Calculated properties

HISS predicts that a (10-10)-oriented Cu2 Ga2 La1 Mg1 surface (P-3m1, #164) (film 11.0 angstroms in thickness) (remark: doubtful: it includes the strain energy of another functional's geometry) has a surface energy of 1.4 J/m².